Compound, System, Theory, Remark, "Decades of uptake selectivity, TiN(100) over SiO2, at 150 °C", "Decades of uptake selectivity, TiN(100) over SiO2, at 250 °C"
bare TiN(100) against amorphous SiO2 terminated by 4.1 OH per nm², "initial uptake of RuO4 after the inhibitor butyl(dimethylamino)dimethylsilane (100 Pa; a full layer wherever it stays), precursor partial pressure 10 Pa", transition-state theory on optB88-vdW//r²SCAN+rVV10 (no better than guessing on published processes), "r2SCAN+rVV10 missed its lab check on sticking probabilities; first steps on ideal surfaces, not a film's selectivity; one patch of a glass that a learned potential made; the slab has a lower form; this approach missed its lab check on selectivity; uptake on SiO2 may be too high; uptake on TiN(100) may be too high", 7.4, 7.4